1. Ac₃LuO₄Se₂ (Cm): DFT-PBEsol volume 20.8 A^3/atom
2. TaNb3C4 (Pm-3m): DFT (r2SCAN) volume 11.2 A^3/atom
3. ZrTiAg (P4/nmm): hybrid DFT (HSE06) (remark: without LO-TO splitting) highest phonon wavenumber at q = 0 (without LO–TO splitting) 303 cm^-1
4. Ca4B2O6BrCl (P3m1): hybrid DFT (HSE06) computed electronic band gap 4.92 eV
5. Ti₃C (Immm): DFT-PBEsol heat of formation -0.47 eV/atom
6. hcp elemental cadmium, under uniaxial strain of -0.75% in the [11-20] direction: DFT (r2SCAN) (remark: without LO-TO splitting) highest phonon wavenumber at q = 0 (without LO–TO splitting) 87 cm^-1
7. TaCuZn₂ (P4/mmm): hybrid DFT (HSE06) volume 14.5 A^3/atom
8. Li₂Zn₂PSb (R3m): revPBE0 computed Eg^dir 1.472 eV
9. RbGaAsH (P3m1), constrained to the RbAlAsH lattice: GW (G0W0@HSE06) computed Eg^dir 2.212 eV
10. MgAgInSi (Cm): MACE-MPA-0 (machine-learned potential) frequency of the lowest Γ-point optical mode (negative values denote imaginary frequencies) 81.95 cm^-1
11. Heusler MnCo₂Si: DFT (r2SCAN) magnetization M 1.25 Bohr magnetons per atom [measured: saturation moment per atom = 1.23 μB (L2_1 Heusler)]
12. SrAgCuSi₂ (I-4m2): SevenNet-l3i5 (machine-learned potential) heat of formation -0.30 eV/atom
13. Ca₂TlInBr₅Cl (P1): DD-RSH-CAM computed Eg^dir 5.343 eV
14. Ti₃Ge (I4/mmm): PET-OMat-S (machine-learned potential) (remark: without LO-TO splitting) highest phonon wavenumber at q = 0 (without LO–TO splitting) 290 cm^-1
15. MnCaSe₂ (R-3m): optPBE-vdW (remark: not the ground state) computed electronic band gap 0.39 eV
16. K₆Au₄BrCl (I4/mmm): r2SCAN+SOC me* 0.31 m_e